Computed values

Calculations on the sodium indium sulfide NaInS₂ [P3m1, #156] with PBEsol yield an elastic tensor component C11 of 85.35 GPa, an elastic tensor component C12 of 36.00 GPa, an elastic tensor component C13 of 25.64 GPa, an elastic tensor component C33 of 93.20 GPa and an elastic tensor component C44 of -2.83 GPa. Calculations on the iridium silicide Ir₂Si [P6̄2m, #189] with PET-OMat-S (machine-learned potential) yield an elastic tensor component C11 of 222.4 GPa, an elastic tensor component C12 of 360.7 GPa, an elastic tensor component C13 of 175.6 GPa, an elastic tensor component C33 of 325.7 GPa and an elastic tensor component C44 of 105.5 GPa. With PET-OMAD-S (machine-learned potential), we obtain for Sb₂AlNAs₂ [P3m1, #156] an elastic tensor component C11 of 92.72 GPa, an elastic tensor component C12 of 59.24 GPa, an elastic tensor component C13 of 21.96 GPa, an elastic tensor component C33 of 38.92 GPa and an elastic tensor component C44 of -29.45 GPa. With vdW-DF2, we obtain for CsNCO [R3m, #160] an elastic tensor component C11 of 16.60 GPa, an elastic tensor component C12 of 11.31 GPa, an elastic tensor component C13 of 14.84 GPa, an elastic tensor component C33 of 29.58 GPa and an elastic tensor component C44 of -0.20 GPa. Calculations on Na2BaSiS4 [I-42m] with PET-OMAD-S+D3(BJ) (machine-learned potential) yield an elastic tensor component C11 of 80.10 GPa, an elastic tensor component C12 of 22.36 GPa, an elastic tensor component C13 of 23.46 GPa, an elastic tensor component C33 of 58.76 GPa and an elastic tensor component C44 of 14.45 GPa. Calculations on YTiInGa [F-43m] with MACE-MPA-0 (machine-learned potential) (remark: not the ground state) yield an elastic tensor component C11 of 42.33 GPa, an elastic tensor component C12 of 64.54 GPa and an elastic tensor component C44 of 14.66 GPa. With PET-OMat-S (machine-learned potential), we obtain for the aluminum germanide Al₃Ge [Fm3̄m, #225] (remark: doubtful: the cell is unstable against strain in DFT) an elastic tensor component C11 of 36.40 GPa, an elastic tensor component C12 of 76.75 GPa and an elastic tensor component C44 of 12.06 GPa. With PBEsol, we obtain for NbSi₄C₅ [P3m1, #156] (remark: doubtful: the cell is unstable against strain in DFT) an elastic tensor component C11 of 417.9 GPa, an elastic tensor component C12 of 115.3 GPa, an elastic tensor component C13 of 98.26 GPa, an elastic tensor component C33 of 446.8 GPa and an elastic tensor component C44 of -267.3 GPa. With PBEsol, we obtain for the copper calcium chloride Cu₂CaCl₄ [P4̄2m, #111] an elastic tensor component C11 of 27.83 GPa, an elastic tensor component C12 of 22.53 GPa, an elastic tensor component C13 of 18.80 GPa, an elastic tensor component C33 of 27.99 GPa and an elastic tensor component C44 of -4.94 GPa. With PBEsol, we obtain for the palladium nickel copper silicide PdNiCuSi [I4̄m2, #119] (remark: doubtful: the cell is unstable against strain in DFT) an elastic tensor component C11 of 197.7 GPa, an elastic tensor component C12 of 231.9 GPa, an elastic tensor component C13 of 190.7 GPa, an elastic tensor component C33 of 250.7 GPa and an elastic tensor component C44 of 75.62 GPa. Calculations on intermetallic Pd₅In [P4/mmm, #123] with PBEsol (remark: doubtful: the cell is unstable against strain in DFT) yield an elastic tensor component C11 of 167.2 GPa, an elastic tensor component C12 of 193.7 GPa, an elastic tensor component C13 of 162.2 GPa, an elastic tensor component C33 of 231.6 GPa and an elastic tensor component C44 of 75.45 GPa. Calculations on intermetallic Rh₂PtCoAl₄ [R3̄m, #166] with PET-OMat-S (machine-learned potential) yield an elastic tensor component C11 of 281.7 GPa, an elastic tensor component C12 of 147.1 GPa, an elastic tensor component C13 of 115.0 GPa, an elastic tensor component C33 of 310.9 GPa and an elastic tensor component C44 of 32.81 GPa. Calculations on the tantalum niobium titanium carbide TaNbTi₂C₃ [R3m, #160] with PBEsol (remark: doubtful: the cell is unstable against strain in DFT) yield an elastic tensor component C11 of 408.2 GPa, an elastic tensor component C12 of 119.0 GPa, an elastic tensor component C13 of 143.5 GPa, an elastic tensor component C33 of 396.2 GPa and an elastic tensor component C44 of -92.29 GPa. Calculations on the barium magnesium oxide BaMgO₂ [P4/nmm, #129] with rigid-ion Morse (force field) (remark: doubtful: the cell is unstable against strain in DFT) yield an elastic tensor component C11 of 119.2 GPa, an elastic tensor component C12 of 133.7 GPa, an elastic tensor component C13 of 30.07 GPa, an elastic tensor component C33 of 163.3 GPa and an elastic tensor component C44 of 25.26 GPa. Calculations on intermetallic Ta₂VMoGa₂ [P4̄m2, #115] with PBEsol (remark: doubtful: the cell is unstable against strain in DFT) yield an elastic tensor component C11 of 238.3 GPa, an elastic tensor component C12 of 255.1 GPa, an elastic tensor component C13 of 121.5 GPa, an elastic tensor component C33 of 371.0 GPa and an elastic tensor component C44 of 49.47 GPa. With rVV10, we obtain for XeCl₂ [I4/mmm, #139] an elastic tensor component C11 of 6.96 GPa, an elastic tensor component C12 of 9.27 GPa, an elastic tensor component C13 of -1.69 GPa, an elastic tensor component C33 of 38.48 GPa and an elastic tensor component C44 of 0.19 GPa. With WC, we obtain for the lithium rubidium mercury telluride LiRbHgTe [F4̄3m, #216] (remark: doubtful: the cell is unstable against strain in DFT) an elastic tensor component C11 of 34.78 GPa, an elastic tensor component C12 of 13.44 GPa and an elastic tensor component C44 of -25.21 GPa. Calculations on the silver selenide Ag₄Se₃ [I4₁/amd, #141] with MACE-MPA-0 (machine-learned potential) yield an elastic tensor component C11 of 42.35 GPa, an elastic tensor component C12 of 25.22 GPa, an elastic tensor component C13 of 41.26 GPa, an elastic tensor component C33 of 73.98 GPa and an elastic tensor component C44 of -0.09 GPa. With PET-OMat-S (machine-learned potential), we obtain for Ba2GaAl [R3m] an elastic tensor component C11 of 44.45 GPa, an elastic tensor component C12 of 7.68 GPa, an elastic tensor component C13 of -0.88 GPa, an elastic tensor component C33 of -0.84 GPa and an elastic tensor component C44 of 0.02 GPa. With PET-OMat-S (machine-learned potential), we obtain for ordered YTa₀.₅Nb₀.₅Si [P4̄m2, #115] an elastic tensor component C11 of 121.7 GPa, an elastic tensor component C12 of 129.0 GPa, an elastic tensor component C13 of 62.59 GPa, an elastic tensor component C33 of 162.2 GPa and an elastic tensor component C44 of 58.34 GPa. With HSE06, we obtain for intermetallic TiCu₂Ir [Fm3̄m, #225] (remark: doubtful: the cell is unstable against strain in DFT) an elastic tensor component C11 of 94.30 GPa, an elastic tensor component C12 of 253.6 GPa and an elastic tensor component C44 of 108.5 GPa. Calculations on MgAcSiBr [R3̄m, #166] with SevenNet-0+D3(BJ) (machine-learned potential) yield an elastic tensor component C11 of 63.70 GPa, an elastic tensor component C12 of 33.78 GPa, an elastic tensor component C13 of 32.11 GPa, an elastic tensor component C33 of 43.36 GPa and an elastic tensor component C44 of 24.60 GPa. With r²SCAN, we obtain for the barium strontium ruthenium selenide Ba₂SrRuSe₆ [R3̄, #148] (remark: doubtful) an elastic tensor component C11 of 64.69 GPa, an elastic tensor component C12 of 44.04 GPa, an elastic tensor component C13 of 28.01 GPa, an elastic tensor component C33 of 36.19 GPa and an elastic tensor component C44 of 5.68 GPa. With PBEsol, we obtain for CsNS3 [R3m] an elastic tensor component C11 of 24.77 GPa, an elastic tensor component C12 of 10.94 GPa, an elastic tensor component C13 of 2.66 GPa, an elastic tensor component C33 of 14.50 GPa and an elastic tensor component C44 of -1.41 GPa. With MACE-MPA-0 (machine-learned potential), we obtain for the potassium magnesium antimonide KMg₄Sb₃ [P4/mmm, #123] an elastic tensor component C11 of 46.47 GPa, an elastic tensor component C12 of 15.10 GPa, an elastic tensor component C13 of 11.06 GPa, an elastic tensor component C33 of 28.81 GPa and an elastic tensor component C44 of -0.70 GPa. Calculations on RbBaCO₃F [P6̄m2, #187] with PBEsol (remark: doubtful: the cell is unstable against strain in DFT) yield an elastic tensor component C11 of 51.22 GPa, an elastic tensor component C12 of 58.68 GPa, an elastic tensor component C13 of 16.61 GPa, an elastic tensor component C33 of 85.40 GPa, an elastic tensor component C44 of 10.53 GPa and a Voigt–Reuss–Hill shear modulus of 10.17 GPa. Calculations on Na₂InPS₄ [I4̄2m, #121] with SG4 yield an elastic tensor component C11 of 50.10 GPa, an elastic tensor component C12 of 17.84 GPa, an elastic tensor component C13 of 14.44 GPa, an elastic tensor component C33 of 32.73 GPa and an elastic tensor component C44 of -34.41 GPa. Calculations on intermetallic VRh [Pm3̄m, #221] with PET-OMat-S (machine-learned potential) (remark: doubtful: the cell is unstable against strain in DFT) yield an elastic tensor component C11 of 30.68 GPa, an elastic tensor component C12 of 260.0 GPa and an elastic tensor component C44 of 70.13 GPa. With HSE06, we obtain for intermetallic MnNi₂Zn₄ [R3̄m, #166] (remark: doubtful) an elastic tensor component C11 of 203.5 GPa, an elastic tensor component C12 of 83.96 GPa, an elastic tensor component C13 of 36.94 GPa, an elastic tensor component C33 of 218.2 GPa and an elastic tensor component C44 of -5.54 GPa. With PBEsol, we obtain for TmBi₂S₄Br [P4/mmm, #123] (remark: doubtful: the cell is unstable against strain in DFT) an elastic tensor component C11 of 75.22 GPa, an elastic tensor component C12 of 67.10 GPa, an elastic tensor component C13 of 23.30 GPa, an elastic tensor component C33 of 64.92 GPa and an elastic tensor component C44 of -33.99 GPa. With PET-OMAD-S (machine-learned potential), we obtain for Au2Pd2SnSb [R3m] an elastic tensor component C11 of 109.3 GPa, an elastic tensor component C12 of 101.5 GPa, an elastic tensor component C13 of 93.97 GPa, an elastic tensor component C33 of 160.8 GPa and an elastic tensor component C44 of 41.56 GPa. Calculations on the lead carbide Pb₂C [I4̄m2, #119] with PBEsol (remark: doubtful: the cell is unstable against strain in DFT) yield an elastic tensor component C11 of 94.58 GPa, an elastic tensor component C12 of 20.39 GPa, an elastic tensor component C13 of 45.42 GPa, an elastic tensor component C33 of 97.51 GPa and an elastic tensor component C44 of -53.53 GPa.